DFT results

Compound & Space group & Case & Theory & Remark & Result \\
\hline
hydroxylated monoclinic HfO$_{2}$(-111) surface (2.3 terminal OH/nm², 2.3 bridging OH/nm²) & - & C atom (bonded to 2 H and 2 C; one of 2 alike) of intact adsorbed trimethyl(pyrrolidino)silane, coverage 0.76 × 10¹⁴ cm⁻² & r2SCAN ΔSCF on r2SCAN+rVV10 geometries & not checked against measurements & core-level C 1s binding-energy shift (relative to C bonded to 2 H and 2 C in gaseous SiMe3(NC4H8)) -0.38 eV; initial-state part of the C 1s shift (relative to C bonded to 2 H and 2 C in gaseous SiMe3(NC4H8)) 0.70 eV; final-state (screening) part of the C 1s shift (relative to C bonded to 2 H and 2 C in gaseous SiMe3(NC4H8)) -1.08 eV \\
tritantalum pentanitride & Cmcm, #63 & point defect B$_{i}$ & DD-RSH-CAM & - & d$_{min}$(B–N), q = +3 1.47 Å \\
gas-phase reaction P(NHMe)3 → P(NHMe)2 + NHMe & - & - & PBE0-D3(BJ) & - & d(P-N) to the leaving ligand in the reactant 1.725 Å; sum of Wiberg-Mayer bond orders to the leaving ligand 0.86; compliance-based force constant of the bond that breaks 348 N/m; Bader fragment charge of the leaving ligand before dissociation -0.68 e; unrelaxed electronic dissociation energy 351 kJ mol⁻¹ \\
gas-phase dissociation AlCl2(OMe)⁺ → AlCl(OMe)⁺ + Cl & - & - & ωB97M-V//ωB97X-D3(BJ) & not checked against measurements & dissociation energy (T = 0 K) 2.05 eV \\